Simulation summary

Formula; System; Functional; Remark; Result
tetragonal (P4mm) KNbO3(001) sandwiched between short-circuited Pt(001) electrodes; 16 cation planes thick, ending in NbO2 below and KO above, fcc Pt strained to fit the film, abrupt single-domain model, polarized toward the top interface, at the interface that the polarization points toward; r²SCAN+rVV10; not checked against measurements; "areal density of contacts from the film's O to the electrode's Pt 6.3 per nm²; shortest length of contacts from the film's O to the electrode's Pt 2.22 Å; mean length of contacts from the film's O to the electrode's Pt 2.22 Å; areal density of contacts from the film's K to the electrode's Pt 31.7 per nm²; shortest length of contacts from the film's K to the electrode's Pt 2.80 Å; mean length of contacts from the film's K to the electrode's Pt 3.50 Å"
In-Ga-Zn oxide (amorphous, 1:3:6 metal atomic ratio); "Zn atom (bonded to 4 O; 3.55 Å from the defect) at an O vacancy (charge 0; the missing O was bonded to 2 Ga and 2 Zn; nearest metals Ga at 1.5 Å, Zn at 1.6 Å, Zn at 2.3 Å, Ga at 2.7 Å and Ga at 3.5 Å)"; r²SCAN; "not checked against measurements; a learned potential made the glass; with the core hole its sign may differ"; "initial-state Zn 1s binding-energy shift (relative to its element's mean in the defect-free film) 0.33 eV; initial-state Zn 1s binding-energy shift (relative to the same atom without the defect) -0.02 eV"
beta-Ga2O3; Cl-Be pair (Cl_O–Be_Ga), charge +1, spin 1/2, on the Ga site with 4 O at a mean 1.84 Å and the O site with 3 Ga at a mean 1.91 Å, about C1 symmetry, nucleus: Ga with 4 O at 1.82 to 1.88 Å, 3.27 Å from the atom with the most spin; PBEsol on HSE06 geometries; -; "quadrupole coupling eQVzz/h of ⁶⁹Ga 23.0 MHz; net spin on the atom (in its Voronoi cell) -0.001 electrons"
V_Ga near the interface of Si3N4 on the polar faces of Al0.25Ga0.75N; Al0.25Ga0.75N (000-1) N-face against Si3N4, interface 2, 3.9 Å into Al0.25Ga0.75N, site bonded to 4 N; HISS; "one site in one model; shallow levels aren't counted; a nearby site is lower; a lower state of another sort isn't counted; the defect moves or rebonds away from this site"; "stable charge with the Fermi level at the VBM of Al0.25Ga0.75N 4 e; stable charge with the Fermi level at the CBM of Al0.25Ga0.75N -3 e"
Si3N4 on Si(001); "N atom (bonded to 3 Si at 1.71 to 1.83 Å; 3.1 Å from the defect's centre; 0.4 Å into the Si from the interface) at an N vacancy with added 2 F (charge +1; 0.2 Å into the Si from the interface) in a stack"; HSE06 ΔSCF; "atoms' shifts narrowly missed their lab check; one small model of the interface; includes this model's interface dipole"; core-level N 1s binding-energy shift (relative to the mean line inside the amorphous Si3N4 without the defect) 0.31 eV
In-Ga-Zn oxide (amorphous, 3:2:1 metal atomic ratio); O atom (bonded to 3 In at 2.06 to 2.15 Å), pristine structure from quench run 8; r²SCAN with semicore states; "such values missed their lab check; a learned potential made the glass"; quadrupole coupling C_Q of ¹⁷O -4.41 MHz
amorphous SiO2 with a monoclinic HfO2(001) overlayer; "O atom (bonded to 1 Al at 1.90 Å and 2 Hf at 2.15 to 2.19 Å; bonded to the added Al; 1.8 Å into the monoclinic HfO2 from the interface) at an O vacancy with 2 Al in place of 2 Hf beside it (charge -2; 1.3 Å into the monoclinic HfO2 from the interface) in a stack"; r²SCAN ΔSCF on HSE06 geometries; "atoms' shifts narrowly missed their lab check; one small model of the interface; includes a wider rearrangement of the stack"; core-level O 1s binding-energy shift (relative to the same atom without the defect) -0.51 eV
In-Ga-Zn oxide (amorphous, 1:3:2 metal atomic ratio); "O atom (bonded to 2 Ga and 1 Zn; 2.78 Å from the defect) (the higher in coupling of 2 such) at interstitial H (charge +1; as a hydroxyl; nearest metals Ga at 2.3 Å, Ga at 2.4 Å, Zn at 2.5 Å, Zn at 2.9 Å and Ga at 3.1 Å)"; HSE06 on r²SCAN geometries; "such values missed their lab check; a learned potential made the glass; includes a lasting rearrangement of the glass"; quadrupole coupling C_Q of ¹⁷O 6.14 MHz